First-principles data

[DFT-PBEsol] Hf3AuN in Pm-3m: lowest zone-center optical phonon frequency (negative if imaginary) = 78.75 cm⁻¹
[PBEsol+D3(BJ)] Mg2Si in Fm-3m, +2.4% uniaxial strain along [111], other dimensions held: lowest zone-center optical phonon frequency (negative if imaginary) = 274.2 cm⁻¹